With DFT (LDA), we obtain for Sn (I4/mmm) a ρ of 5.549 g/cm^3, an avg. NN distance r_NN of 2.784 angstrom, an a of 7.887 angstrom, a unit cell dimension c of 4.568 angstrom and an average distance from the Sn site to its 4 nearest neighbors of 2.801 angstrom. As measured, Sn (phase not stated) has a density of 7.3 g/cm³ (293 K, higher of two allotrope values).
Calculations on K2AgLuCl6 (Fm-3m) with DFT-PBE yield a ρ of 3.215 g/cm^3, an avg. NN distance r_NN of 2.818 angstrom, an a of 10.58 angstrom and an average distance from the Lu site to its 6 nearest neighbors of 2.568 angstrom.
With DFT (LDA), we obtain for ordered Zr0.5Ti0.5Se2 (P-4m2) a ρ of 5.880 g/cm^3, an avg. NN distance r_NN of 2.593 angstrom, an a of 4.462 angstrom, a unit cell dimension c of 6.455 angstrom and an average distance from the Se site to its 2 nearest neighbors of 2.593 angstrom.
Calculations on wurtzite boron phosphide with DFT-PBE yield a ρ of 2.950 g/cm^3, an avg. NN distance r_NN of 1.964 angstrom, an a of 3.200 angstrom, a unit cell dimension c of 5.305 angstrom and an average distance from the B site to its 4 nearest neighbors of 1.970 angstrom. Experimentally, BP (cubic, F-43m) has a density of 2.9 g/cm³ (298 K).
Calculations on InGa2AlP4 (Cm) with DFT (LDA) yield a ρ of 4.006 g/cm^3, an avg. NN distance r_NN of 2.362 angstrom, an a of 14.48 angstrom, a b lattice parameter of 3.884 angstrom, a unit cell dimension c of 6.746 angstrom and an interaxial angle β in the conventional cell of 117.7 deg.
Calculations on In6P4SbAs (Cm) with DFT-PBEsol yield a ρ of 5.130 g/cm^3, an avg. NN distance r_NN of 2.573 angstrom, an a of 7.370 angstrom, a b lattice parameter of 12.77 angstrom, a unit cell dimension c of 7.367 angstrom and an interaxial angle β in the conventional cell of 109.5 deg.
Calculations on Ga3PBiSb (Cm) with DFT-PBEsol yield a ρ of 6.005 g/cm^3, an avg. NN distance r_NN of 2.472 angstrom, an a of 13.95 angstrom, a b lattice parameter of 4.202 angstrom, a unit cell dimension c of 5.956 angstrom and an interaxial angle β in the conventional cell of 115.3 deg.
With DFT-PBEsol, we obtain for MnFe3 (P-6m2) a ρ of 9.306 g/cm^3, an avg. NN distance r_NN of 2.385 angstrom, an a of 2.437 angstrom, a unit cell dimension c of 7.719 angstrom and a closest interatomic contact involving iron of 2.383 angstrom.
With DFT-PBEsol, we obtain for MgCuSe2 (Pmn21) a ρ of 4.464 g/cm^3, an avg. NN distance r_NN of 2.410 angstrom, an a of 4.006 angstrom, a b lattice parameter of 6.983 angstrom, a unit cell dimension c of 6.537 angstrom and an average distance from the Cu site to its 4 nearest neighbors of 2.375 angstrom.
Calculations on Tl2FBr (Amm2) (at 8 GPa) with DFT-PBEsol yield a ρ of 9.770 g/cm^3, an avg. NN distance r_NN of 2.691 angstrom and an average distance from the Tl site to its first coordination shell of 2.966 angstrom.
Calculations on TiSnSe4 (Pmc21) with rVV10 yield a ρ of 5.288 g/cm^3 and an avg. NN distance r_NN of 2.630 angstrom.
With PBE+D3(BJ), we obtain for TiPtTe4 (P2/m) a ρ of 8.190 g/cm^3, an avg. NN distance r_NN of 2.723 angstrom, an a of 5.820 angstrom, a b lattice parameter of 3.913 angstrom, a unit cell dimension c of 6.707 angstrom and an interaxial angle β in the conventional cell of 90.48 deg.
With DFT-PBEsol, we obtain for Cr2NiZn (P4/mmm) (remark: not the ground state) a ρ of 7.796 g/cm^3, an avg. NN distance r_NN of 2.479 angstrom, an a of 2.875 angstrom, a unit cell dimension c of 5.879 angstrom and an average distance from the Cr site to its 14 nearest neighbors of 2.675 angstrom.
Calculations on cubic indium(III) nitride with PBE+D3(BJ) yield a ρ of 6.780 g/cm^3, an avg. NN distance r_NN of 2.172 angstrom, an a of 5.016 angstrom and a closest interatomic contact involving indium of 2.172 angstrom. Experimentally, it has a density of 6.97 g/cm³ (cubic, X-ray) and a = 4.98 Å (cubic, 300 K).
Calculations on hafnium orthosilicate (HfSiO4) (C2) (at 3 GPa) with DFT (LDA) yield a ρ of 5.523 g/cm^3, an avg. NN distance r_NN of 1.693 angstrom and an average distance from the Hf site to its 4 nearest neighbors of 1.987 angstrom. Measurements on HfSiO4 (tetragonal, I41/amd) at ambient pressure find a density of 7 g/cm³ (298 K).
Calculations on ordered Hf0.5Zr0.5C (Fd-3m) with DFT-PBEsol yield a ρ of 9.758 g/cm^3, an avg. NN distance r_NN of 2.317 angstrom and an a of 9.282 angstrom.
Calculations on cubic barium titanium oxide (-0.5% uniaxial strain along [110]) with DFT-r2SCAN yield a ρ of 6.094 g/cm^3, an avg. NN distance r_NN of 2.158 angstrom, a shortest center-to-vertex distance in the Ti coordination polyhedron of 1.993 angstrom, a longest Ti–neighbour distance in the first coordination sphere of 2.000 angstrom and a ⟨ε_⊥⟩ of 0.112 %. In experiments on unstrained BaTiO3 (cubic, Pm-3m), the density is 6.02 g/cm³.
With DFT-PBE, we obtain for CsLiMoO4 (I-4) a ρ of 3.339 g/cm^3, an avg. NN distance r_NN of 2.009 angstrom, an a of 5.976 angstrom, a unit cell dimension c of 8.350 angstrom and an average distance from the Mo site to its 4 nearest neighbors of 1.780 angstrom.
Calculations on ZrTe2 (Pa-3) with PBE+D3(BJ) yield a ρ of 6.519 g/cm^3, an avg. NN distance r_NN of 2.903 angstrom, an a of 7.067 angstrom and a closest interatomic contact involving zirconium of 2.903 angstrom. When ZrTe2 (P-3m1) is measured, the density is 6.38 g/cm³.
Calculations on Ti3Al3C5 (P63/mmc) with DFT-r2SCAN yield a ρ of 4.039 g/cm^3, an avg. NN distance r_NN of 2.051 angstrom, an a of 3.211 angstrom, a unit cell dimension c of 26.21 angstrom and an average distance from the Ti site to its 6 nearest neighbors of 2.247 angstrom.
With PBE+D3(BJ), we obtain for alpha-stannous oxide a ρ of 6.383 g/cm^3, an avg. NN distance r_NN of 2.241 angstrom, an a of 3.838 angstrom, a unit cell dimension c of 4.760 angstrom and an average distance from the Sn site to its 4 nearest neighbors of 2.241 angstrom. Experimentally, it has a density of 6.446 g/cm³ (tetragonal, 273 K) and a = 3.77 Å (tetragonal).
Calculations on SnHg2SeTe2 (P-3m1) with DFT-r2SCAN yield a ρ of 8.527 g/cm^3, an avg. NN distance r_NN of 2.986 angstrom, an a of 4.283 angstrom, a unit cell dimension c of 10.47 angstrom and an average distance from the Hg site to its 6 nearest neighbors of 3.011 angstrom.
Calculations on Ba2LaIrO6 (Fm-3m) with DFT-PBE yield a ρ of 7.206 g/cm^3, an avg. NN distance r_NN of 2.233 angstrom, an a of 8.648 angstrom and an average distance from the La site to its 6 nearest neighbors of 2.344 angstrom.
With rev-vdW-DF2, we obtain for GeZnO2 (P4/nmm) a ρ of 4.705 g/cm^3, an avg. NN distance r_NN of 2.063 angstrom, an a of 3.843 angstrom, a unit cell dimension c of 8.124 angstrom and an average distance from the Ge site to its 4 nearest neighbors of 2.132 angstrom.